DFT results

α-cristobalite SiO2(101) with a single-silanol density of 4.9 nm⁻², band of the Si-O stretch of OH bonded to Si (3 modes per cell) at the reacting site after the step O-HfCl3* + N2H4 → O-HfCl2(NHNH2)* + HCl (earlier: HfCl4 binds at O-H and loses Cl as HCl), 1.6 nm² cell | DFT (PBEsol) (remark: such values missed their lab check in r2SCAN+rVV10; another conformer than in r2SCAN+rVV10; the product may have lower forms) | intensity-weighted centroid of the harmonic frequencies 949 cm-1
layered hexagonal AlN co-doped with 8.33 cat% Ca and 8.33 cat% Zr, held flat, clamped to the wurtzite phase's (0001) plane at -3% biaxial strain, one quasi-random Al40Ca4Zr4N48 cell | r2SCAN+rVV10 (remark: not checked against measurements) | energy difference from the wurtzite film, E − E_film(wurtzite) 581.2 meV per formula unit
the reaction (CH3)3CNH2* → CH3C(CH2)(CH3)NH2* + H* on Mo(110) precovered with 1.7 PhEt per nm², 1.75 nm² cell, PhEt: ethylbenzene | r2SCAN+rVV10//rev-vdW-DF2 (remark: the same calculation in rev-vdW-DF2 missed its lab check on clean surfaces' barriers; the layer rearranges into a higher form than its reference, and a lower one may exist; the search may have missed a lower arrangement of the layer; the clean surface's cell may differ in width) | difference in gas-referenced transition-state energy between the covered and clean surfaces (covered − clean) 0.50 eV
hexagonal La2O3 (P-3m1), Al on La's site next to interstitial H, charge -1, Cs symmetry, atom: the defect's H, with 6 La and 6 O as neighbours | r2SCAN meta-GGA | Einstein frequency along the stiffest axis (all other atoms fixed) 1043 cm-1 | middle principal Einstein frequency of the atom with the rest of the lattice held fixed 893 cm-1 | single-atom vibrational frequency in the softest direction with all other atoms frozen 762 cm-1
cyclo[CH2CHCHCH2CHCHCHCH] adsorbed on Al/Cu-terminated θ-CuAl2(101) | rev-vdW-DF2 (remark: the surface itself rearranges) | ΔZPVE on adsorption 0.01 eV | q_ads (Bader) -1.38 e | adsorbate-induced work function change, one adsorbate per 1.41 nm² -0.58 eV | upper end of the adsorbate's harmonic vibrational spectrum 2997 cm-1
H interstitial in amorphous In-Ga-Zn-O (In:Ga:Zn = 4:1:1), Fermi level at the conduction band minimum, against ½H2 | HISS (remark: a learned potential made the glass; not checked against measurements) | formation energy standard deviation among defect sites, charge +1 0.26 eV
the second transition state in the aqueous cleavage of the Al-As bond of AlCl2(H2O)-AsH2 (a cluster model of AlAs) by HF, 3 further explicit waters, etchant at 1 mol/L, direct path with no adduct; at this point: Al-F forms, Al-As breaks and 2 H transfers | B3LYP-D4/C-PCM | Al–As distance to the leaving group 2.539 Å | imaginary frequency magnitude 80 cm-1 | r(Al–F, forming) 2.718 Å | angle θ between the incipient bond and the bond to the leaving group (LG) 171 degrees
bixbyite indium(III) oxide, Mn_In, C2-symmetric In site, charge +2, 2 unpaired electrons | HSE06 hybrid DFT | on-site IFC of Mn (softest axis) 16.6 eV/Å² | intermediate principal value of the onsite force-constant tensor Φ_ii of the manganese atom 18.8 eV/Å² | on-site force constant of Mn along the stiffest direction 24.3 eV/Å²
a-In-Ga-O (cation ratio In:Ga = 1:2), O atom (bonded to 3 Ga; 3.95 Å from the defect) at interstitial H (charge -1; as H on metal; nearest metals In at 1.8 Å, Ga at 1.9 Å, Ga at 2.6 Å, In at 2.7 Å and Ga at 3.2 Å) | r2SCAN meta-GGA (remark: such values missed their lab check; a learned potential made the glass; usually not the lowest form at this charge) | C_Q(¹⁷O) 6.11 MHz | electric field gradient asymmetry parameter 0.20
individual Cr atom on the (110) surface of Cu | DFT (PBEsol) (remark: the same calculation in r2SCAN+rVV10 missed its lab check on metal adatoms) | adatom binding energy relative to the free atom (negative = bound) -3.029 eV
product complex of the gas-phase ligand exchange Co(Me-amd)2 + AlCl3 → Co(Me-amd)Cl + Al(Me-amd)Cl2, quartet; Me-amd: N,N'-dimethylacetamidinate | ωB97X-D3(BJ) | entropy minus the summed entropies of the isolated reactants, all at 1 bar and 298 K -212.5 J/(mol K) | Co···Cl separation in the additional bonding contact between the reactants 2.39 Å | Mayer bond order for the additional inter-reactant Co-Cl bond 0.46 | N···Al separation in the additional bonding contact between the reactants 1.86 Å | Mayer bond order for the additional inter-reactant N-Al bond 0.85 | Hirshfeld group charge Q of the atoms originating from the first reactant 0.29 e
cubic Al3 In1 P4 (P-43m), Ru_Al, an ordered alloy | r2SCAN with HSE06 band edges | zero-phonon energy for electron capture at a centre of charge +1 1.34 eV | relaxation energy E_rel (electron capture, initial charge +1) 0.19 eV | average phonon energy ⟨ħω⟩ for electron trapping at a defect of charge +1 36 meV | lower-bound estimate of the Huang–Rhys parameter S for electron trapping in charge state +1 5.3 | classical barrier for nonradiative electron capture in the +1 charge state 1.67 eV | photoluminescence linewidth at room temperature for recombination of a conduction-band electron with the defect in charge state +1 0.25 eV